Relaxed structures from a DFT study of Be on C's site next to interstitial H in C (Fd-3m)

They can include metastable forms and reference structures, such as a clean host or a free molecule. Learned potentials proposed many of the starting structures, and made any amorphous part.

A periodic cell (BeC511H, net moment 1 μB), relaxed in r2SCAN:
513
Lattice="0 0 14.239 0 -14.239 0 14.239 0 0" pbc="T T T"
C 1.78 -12.458 0
C 5.342 -12.46 0.002
C 0.001 -10.679 -0.001
C 3.563 -10.678 0.004
C 1.78 -8.898 0
C 5.349 -8.905 0.008
C -0.001 -7.118 -0.001
C 3.552 -7.112 -0.001
C 1.775 -5.335 -0.001
C 14.237 -3.558 -0.001
C 1.777 -1.778 -0.001
C 5.338 -1.777 -0.001
C 0 0 -0.001
C 3.559 0 0
C 7.12 -0.001 -0.001
C 8.107 -9.865 0.805
C 6.155 -7.872 0.815
C 4.448 -13.35 0.891
C 8.011 -13.352 0.888
C 11.577 -13.356 0.889
C 0.89 -13.349 0.89
C 2.67 -11.57 0.893
C 6.234 -11.571 0.893
C 9.812 -11.592 0.889
C 13.351 -11.57 0.889
C 0.89 -9.789 0.89
C 4.455 -9.791 0.903
C 11.572 -9.791 0.887
C 2.667 -8.007 0.89
C 9.792 -8.015 0.884
C 13.349 -8.009 0.889
C 0.888 -6.228 0.889
C 4.417 -6.194 0.887
C 8.006 -6.215 0.881
C 11.57 -6.229 0.888
C 2.659 -4.438 0.889
C 6.225 -4.44 0.886
C 9.79 -4.446 0.888
C 13.348 -4.449 0.889
C 0.886 -2.667 0.89
C 4.446 -2.665 0.889
C 8.009 -2.667 0.888
C 11.57 -2.669 0.889
C 2.668 -0.889 0.89
C 6.229 -0.889 0.889
C 9.79 -0.891 0.889
C 13.35 -0.891 0.889
H 6.92 -7.916 1.596
C 0 -12.459 1.78
C 3.551 -12.468 1.783
C 7.12 -12.462 1.781
C 10.692 -12.472 1.776
C 1.779 -10.679 1.781
C 5.326 -10.699 1.798
C 8.923 -10.705 1.757
C 12.461 -10.68 1.779
Be 7.149 -9.115 1.803
C -0.001 -8.899 1.78
C 3.558 -8.898 1.782
C 10.68 -8.902 1.777
C 1.777 -7.117 1.78
C 5.288 -7.066 1.764
C 8.903 -7.12 1.778
C 12.459 -7.119 1.779
C 3.541 -5.32 1.778
C 7.116 -5.331 1.777
C 10.682 -5.335 1.777
C 14.237 -5.338 1.779
C 1.773 -3.554 1.779
C 5.336 -3.554 1.779
C 8.899 -3.557 1.778
C 12.459 -3.558 1.779
C 3.557 -1.778 1.78
C 7.119 -1.779 1.779
C 10.68 -1.78 1.779
C 14.237 -1.779 1.779
C 1.776 -0.002 1.78
C 5.338 -0.001 1.781
C 8.9 -0.002 1.779
C 12.462 -0.004 1.779
C 2.664 -13.354 2.672
C 6.228 -13.352 2.672
C 9.792 -13.352 2.669
C 13.35 -13.35 2.67
C 0.889 -11.57 2.671
C 4.434 -11.586 2.675
C 8.008 -11.574 2.668
C 11.572 -11.573 2.669
C 2.667 -9.79 2.672
C 9.794 -9.796 2.664
C 13.349 -9.79 2.669
C 0.888 -8.009 2.67
C 4.442 -8.007 2.669
C 11.57 -8.011 2.668
C 2.663 -6.224 2.67
C 6.22 -6.214 2.668
C 9.799 -6.218 2.671
C 13.348 -6.229 2.669
C 0.886 -4.447 2.67
C 4.443 -4.442 2.67
C 8.008 -4.445 2.669
C 11.571 -4.447 2.67
C 2.666 -2.667 2.67
C 6.228 -2.667 2.67
C 9.789 -2.669 2.669
C 13.348 -2.669 2.67
C 0.887 -0.891 2.67
C 4.447 -0.89 2.671
C 8.009 -0.89 2.67
C 11.57 -0.891 2.669
C 6.147 -9.864 2.776
C 8.085 -7.946 2.753
C 1.776 -12.461 3.561
C 5.335 -12.468 3.566
C 8.898 -12.461 3.559
C 12.46 -12.46 3.56
C -0.001 -10.68 3.56
C 3.552 -10.682 3.566
C 7.098 -10.704 3.585
C 10.68 -10.681 3.558
C 1.777 -8.899 3.561
C 5.317 -8.914 3.581
C 8.903 -8.905 3.565
C 12.459 -8.9 3.559
C 3.555 -7.117 3.56
C 7.119 -7.117 3.568
C 10.68 -7.121 3.559
C 14.237 -7.119 3.56
C 1.776 -5.337 3.56
C 5.335 -5.333 3.562
C 8.897 -5.337 3.559
C 12.458 -5.339 3.559
C 3.556 -3.556 3.561
C 7.118 -3.557 3.56
C 10.679 -3.559 3.559
C 14.237 -3.559 3.56
C 1.777 -1.779 3.56
C 5.338 -1.779 3.561
C 8.899 -1.78 3.56
C 12.458 -1.78 3.559
C -0.001 -0.001 3.56
C 3.556 -0.002 3.562
C 7.119 -0.002 3.561
C 10.679 -0.002 3.56
C 11.569 -13.35 4.449
C 9.788 -11.57 4.449
C 11.57 -9.791 4.45
C 13.348 -8.009 4.45
C 8.009 -2.668 4.45
C 11.569 -2.669 4.45
C 9.789 -0.891 4.45
C 13.348 -0.89 4.45
C 0.888 -13.35 4.451
C 4.446 -13.354 4.454
C 8.009 -13.352 4.452
C 2.664 -11.571 4.454
C 6.229 -11.592 4.475
C 13.349 -11.57 4.45
C 0.888 -9.789 4.451
C 4.427 -9.787 4.473
C 8.004 -9.796 4.458
C 2.665 -8.008 4.453
C 6.224 -8.013 4.456
C 9.802 -8.01 4.464
C 0.887 -6.228 4.45
C 4.447 -6.228 4.45
C 8.009 -6.215 4.464
C 11.57 -6.228 4.451
C 2.667 -4.448 4.45
C 6.227 -4.445 4.452
C 9.79 -4.447 4.451
C 13.348 -4.449 4.45
C 0.888 -2.669 4.45
C 4.447 -2.668 4.451
C 2.667 -0.891 4.451
C 6.228 -0.891 4.451
C 3.557 -12.461 5.342
C 10.678 -12.46 5.339
C 14.238 -12.46 5.341
C 1.776 -10.68 5.343
C 5.334 -10.683 5.349
C 8.897 -10.682 5.342
C 12.459 -10.68 5.34
C 7.117 -8.902 5.342
C 10.684 -8.902 5.345
C 14.237 -8.899 5.34
C 1.777 -7.118 5.341
C 5.337 -7.12 5.342
C 8.898 -7.12 5.342
C 12.459 -7.12 5.34
C 3.557 -5.339 5.34
C 7.117 -5.334 5.345
C 10.678 -5.34 5.339
C 14.237 -5.339 5.34
C 1.778 -3.559 5.34
C 5.337 -3.557 5.341
C 8.898 -3.559 5.34
C 12.458 -3.56 5.339
C 3.557 -1.78 5.341
C 7.118 -1.78 5.34
C 10.679 -1.78 5.339
C 14.237 -1.78 5.34
C 1.778 0 5.341
C 5.337 -0.003 5.343
C 8.899 -0.002 5.34
C 12.458 0 5.339
C 7.116 -12.472 5.353
C 3.546 -8.901 5.352
C 6.228 -13.356 6.238
C 2.668 -13.35 6.232
C 9.789 -13.35 6.229
C 13.348 -13.349 6.23
C 0.888 -11.57 6.231
C 4.446 -11.571 6.236
C 8.008 -11.573 6.234
C 11.569 -11.57 6.229
C 2.661 -9.789 6.238
C 6.226 -9.791 6.234
C 9.79 -9.791 6.232
C 13.349 -9.79 6.23
C 0.888 -8.009 6.231
C 4.445 -8.009 6.234
C 8.008 -8.01 6.232
C 11.572 -8.009 6.233
C 2.668 -6.229 6.23
C 6.227 -6.228 6.232
C 9.79 -6.228 6.232
C 13.348 -6.229 6.23
C 0.888 -4.449 6.23
C 4.448 -4.449 6.23
C 8.009 -4.446 6.233
C 11.569 -4.449 6.23
C 2.668 -2.67 6.23
C 6.228 -2.669 6.23
C 9.789 -2.669 6.23
C 13.348 -2.669 6.23
C 0.888 -0.89 6.23
C 4.447 -0.891 6.232
C 8.009 -0.891 6.23
C 11.569 -0.89 6.229
C 1.778 -12.459 7.121
C 5.337 -12.461 7.124
C 8.899 -12.461 7.121
C 12.459 -12.46 7.119
C -0.001 -10.68 7.121
C 3.556 -10.68 7.124
C 7.118 -10.681 7.122
C 10.679 -10.68 7.12
C 1.775 -8.899 7.124
C 5.337 -8.899 7.122
C 8.899 -8.9 7.12
C 12.46 -8.9 7.121
C -0.001 -7.119 7.12
C 3.557 -7.118 7.121
C 7.118 -7.119 7.12
C 10.679 -7.12 7.12
C 1.778 -5.339 7.119
C 5.337 -5.338 7.12
C 8.898 -5.338 7.12
C 12.458 -5.339 7.119
C 3.558 -3.559 7.12
C 7.118 -3.558 7.12
C 10.678 -3.56 7.118
C 14.238 -3.559 7.119
C 1.778 -1.78 7.12
C 5.338 -1.78 7.121
C 8.899 -1.78 7.119
C 12.458 -1.78 7.119
C -0.001 0 7.12
C 3.558 0 7.121
C 7.118 -0.004 7.123
C 10.679 0 7.119
C 8.009 -13.351 8.01
C 0.889 -13.349 8.01
C 4.448 -13.35 8.012
C 11.569 -13.349 8.009
C 2.668 -11.569 8.012
C 6.228 -11.57 8.012
C 9.79 -11.57 8.01
C 13.349 -11.569 8.009
C 0.888 -9.789 8.012
C 4.448 -9.789 8.012
C 8.009 -9.79 8.01
C 11.57 -9.79 8.009
C 2.667 -8.009 8.011
C 6.228 -8.009 8.01
C 9.789 -8.009 8.009
C 13.349 -8.009 8.01
C 0.889 -6.229 8.009
C 4.447 -6.228 8.01
C 8.009 -6.229 8.009
C 11.569 -6.229 8.009
C 2.668 -4.449 8.009
C 6.228 -4.448 8.009
C 9.789 -4.449 8.009
C 13.348 -4.449 8.009
C 0.889 -2.669 8.009
C 4.448 -2.669 8.009
C 8.009 -2.669 8.009
C 11.569 -2.669 8.009
C 2.668 -0.89 8.01
C 6.229 -0.891 8.011
C 9.789 -0.89 8.008
C 13.348 -0.89 8.009
C 0 -12.459 8.899
C 3.558 -12.459 8.901
C 7.119 -12.46 8.9
C 10.68 -12.46 8.898
C 1.779 -10.679 8.901
C 5.339 -10.679 8.901
C 8.9 -10.68 8.899
C 12.46 -10.68 8.898
C 0 -8.899 8.9
C 3.558 -8.899 8.901
C 7.119 -8.899 8.899
C 10.68 -8.899 8.898
C 1.778 -7.119 8.9
C 5.338 -7.118 8.899
C 8.899 -7.119 8.898
C 12.459 -7.119 8.898
C -0.001 -5.339 8.899
C 3.558 -5.338 8.899
C 7.119 -5.338 8.898
C 10.679 -5.339 8.898
C 1.778 -3.559 8.899
C 5.338 -3.558 8.898
C 8.899 -3.559 8.898
C 12.458 -3.559 8.898
C -0.001 -1.779 8.899
C 3.558 -1.779 8.899
C 7.119 -1.779 8.898
C 10.679 -1.78 8.898
C 1.779 0 8.9
C 5.338 0 8.9
C 8.9 -0.001 8.898
C 12.459 0 8.899
C 9.79 -13.35 9.787
C 2.669 -13.348 9.79
C 6.229 -13.349 9.789
C 13.349 -13.349 9.789
C 0.89 -11.569 9.79
C 4.449 -11.569 9.791
C 8.01 -11.57 9.788
C 11.571 -11.57 9.787
C 2.67 -9.788 9.791
C 6.229 -9.789 9.789
C 9.791 -9.79 9.787
C 13.351 -9.789 9.788
C 0.89 -8.008 9.79
C 4.449 -8.008 9.789
C 8.01 -8.009 9.788
C 11.57 -8.009 9.787
C 2.668 -6.228 9.788
C 6.228 -6.228 9.787
C 9.79 -6.228 9.787
C 13.349 -6.229 9.789
C 0.889 -4.448 9.788
C 4.447 -4.447 9.787
C 8.009 -4.447 9.786
C 11.569 -4.449 9.788
C 2.668 -2.668 9.788
C 6.229 -2.667 9.786
C 9.789 -2.669 9.788
C 13.349 -2.669 9.788
C 0.889 -0.889 9.789
C 4.449 -0.888 9.789
C 8.009 -0.891 9.787
C 11.57 -0.89 9.788
C 1.78 -12.458 10.68
C 5.34 -12.459 10.679
C 8.901 -12.462 10.675
C 12.461 -12.459 10.678
C 0.002 -10.679 10.679
C 3.56 -10.678 10.681
C 7.12 -10.679 10.678
C 10.683 -10.68 10.675
C 1.78 -8.899 10.68
C 5.339 -8.898 10.679
C 8.901 -8.899 10.676
C 12.463 -8.9 10.675
C 0 -7.119 10.678
C 3.558 -7.117 10.677
C 7.119 -7.117 10.676
C 10.68 -7.118 10.676
C 1.778 -5.338 10.678
C 5.338 -5.335 10.675
C 8.9 -5.337 10.675
C 12.459 -5.339 10.678
C -0.001 -3.559 10.678
C 3.558 -3.557 10.677
C 7.118 -3.554 10.673
C 10.679 -3.559 10.677
C 1.779 -1.779 10.678
C 5.338 -1.778 10.677
C 8.9 -1.779 10.677
C 12.459 -1.78 10.678
C 0 0 10.679
C 3.559 0.001 10.679
C 7.12 -0.003 10.675
C 10.68 -0.001 10.677
C 8.011 -13.355 11.562
C 0.891 -13.348 11.569
C 4.45 -13.348 11.57
C 11.571 -13.35 11.567
C 2.671 -11.568 11.571
C 6.232 -11.57 11.568
C 9.793 -11.572 11.563
C 13.352 -11.569 11.568
C 0.891 -9.788 11.57
C 4.452 -9.788 11.571
C 8.012 -9.79 11.566
C 11.577 -9.789 11.561
C 2.67 -8.007 11.569
C 6.229 -8.007 11.566
C 9.792 -8.009 11.564
C 13.35 -8.009 11.567
C 0.889 -6.228 11.568
C 4.446 -6.225 11.564
C 8.009 -6.224 11.563
C 11.569 -6.229 11.567
C 2.667 -4.447 11.567
C 6.228 -4.438 11.558
C 9.789 -4.448 11.567
C 13.348 -4.449 11.568
C 0.889 -2.668 11.568
C 4.447 -2.665 11.566
C 8.009 -2.667 11.566
C 11.569 -2.67 11.568
C 2.669 -0.888 11.569
C 6.229 -0.889 11.567
C 9.79 -0.891 11.567
C 13.349 -0.89 11.568
C 7.123 -12.47 12.449
C 8.905 -10.683 12.45
C 10.691 -8.902 12.446
C 7.117 -5.32 12.441
C 1.78 -14.238 12.459
C 0.002 -12.459 12.458
C 3.561 -12.458 12.46
C 10.682 -12.461 12.456
C 1.781 -10.678 12.46
C 5.343 -10.678 12.461
C 12.463 -10.68 12.456
C 0.001 -8.899 12.458
C 3.561 -8.898 12.46
C 7.122 -8.898 12.456
C 1.778 -7.117 12.458
C 5.338 -7.112 12.451
C 8.899 -7.117 12.454
C 12.46 -7.119 12.457
C -0.001 -5.338 12.458
C 3.556 -5.335 12.456
C 10.679 -5.339 12.457
C 1.778 -3.557 12.458
C 5.337 -3.552 12.454
C 8.9 -3.556 12.456
C 12.459 -3.559 12.457
C 0 -1.779 12.458
C 3.558 -1.777 12.457
C 7.119 -1.778 12.457
C 10.68 -1.78 12.457
C 5.339 0 12.458
C 8.901 -0.003 12.455
C 12.46 0 12.458
C 6.231 -13.351 13.347
C 9.793 -13.354 13.345
C 2.67 -13.347 13.35
C 13.351 -13.35 13.348
C 0.891 -11.568 13.349
C 8.013 -11.589 13.331
C 11.575 -11.571 13.345
C 9.811 -9.787 13.326
C 13.351 -9.789 13.347
C 0.89 -8.008 13.348
C 4.45 -8.003 13.349
C 8.008 -8.008 13.341
C 11.572 -8.01 13.345
C 2.665 -6.226 13.346
C 6.226 -6.194 13.316
C 9.789 -6.229 13.347
C 13.349 -6.229 13.347
C 0.887 -4.447 13.347
C 4.444 -4.438 13.344
C 8.009 -4.442 13.343
C 11.569 -4.449 13.347
C 2.667 -2.665 13.347
C 6.228 -2.665 13.346
C 9.79 -2.668 13.347
C 13.349 -2.669 13.348
C 0.89 -0.888 13.348
C 4.448 -0.888 13.348
C 8.01 -0.89 13.347
C 11.571 -0.891 13.347
C 4.453 -11.567 13.353
C 2.672 -9.788 13.352
C 6.243 -9.792 13.353
C 8.906 -12.469 14.234
C 12.463 -12.461 14.237
C 7.141 -10.703 14.219
C 10.688 -10.684 14.233
C 8.92 -8.916 14.214
C 12.461 -8.9 14.237
C 7.103 -7.067 14.187
C 10.68 -7.121 14.236
C 5.331 -5.321 14.23
C 8.9 -5.334 14.235
C 12.459 -5.339 14.237
C 3.554 -3.552 14.237
C 7.118 -3.554 14.236
C 10.68 -3.558 14.237
C 8.9 -1.779 14.237
C 12.46 -1.78 14.237
C 10.683 -0.003 14.237
